Computed values

[r2SCAN + Landauer transport] Ta at the Σ9 (114)[11̄0] symmetric tilt boundary in body-centred cubic Mo, substituting for Mo, 2.37 solute atoms per nm² (remark: this method missed its lab check on pure metals' clean boundaries; may not be converged): solute contribution to the specific grain boundary resistance = -0.046 fΩ m², resistance–area product (RA) = 0.845 fΩ m², mean electron reflectance = 50.9 %, areal Landauer conductance = 0.6029 ×10¹⁵ S/m²
[r2SCAN + Landauer transport] C at the asymmetric 35.4° grain boundary (1 -4 1)/(-11 -4 5) (Σ27) in fcc Cu, lowest arrangement found, 2.46 solute atoms per nm² (remark: this method missed its lab check on pure metals' clean boundaries; the solute changed the boundary's structure): solute contribution to the specific grain boundary resistance = 0.182 fΩ m², resistance–area product (RA) = 0.349 fΩ m², mean electron reflectance = 28.3 %, areal Landauer conductance = 0.8107 ×10¹⁵ S/m²